Zr2AuAl2 (No. 127) by DFT (PBEsol) => electronic DOS in a window of about ±0.2 eV centered on the Fermi energy 0.367 states/eV per atom, G_VRH 82.27 GPa, VRH-averaged elastic modulus E 203.1 GPa, elastic modulus C11 223.5 GPa, elastic modulus C12 97.71 GPa, elastic modulus C13 81.19 GPa
Pb4CGe3 (No. 38) by MS1 (remark: doubtful) => electronic DOS in a window of about ±0.2 eV centered on the Fermi energy 0.318 states/eV per atom
Nb2Pd (Fmmm), +1% biaxial strain in the (100) plane by DFT (PBEsol) => electronic DOS in a window of about ±0.2 eV centered on the Fermi energy 0.729 states/eV per atom, average Fermi velocity 5.057 10⁵ m/s, strain-induced change in total energy 1.696 meV atom⁻¹, mean in-plane normal stress in the tension-positive convention 1.699 GPa
Ni3Ge (P63/mmc), +2.4% uniaxial strain along [1-100] by PBEsol+SOC => electronic DOS in a window of about ±0.2 eV centered on the Fermi energy 0.651 states/eV per atom
WFe3Si2 (No. 123), +1.5% axial strain in the [100] direction by revTPSS => electronic DOS in a window of about ±0.2 eV centered on the Fermi energy 0.455 states/eV per atom
Ta2Ni (No. 129) by vdW-DF-cx => electronic DOS in a window of about ±0.2 eV centered on the Fermi energy 0.911 states/eV per atom
HfZrAsP (No. 187) by DFT (LDA) => electronic DOS in a window of about ±0.2 eV centered on the Fermi energy 0.264 states/eV per atom
W2N (Pmmn) by hybrid DFT (HSE06) => electronic DOS in a window of about ±0.2 eV centered on the Fermi energy 0.255 states/eV per atom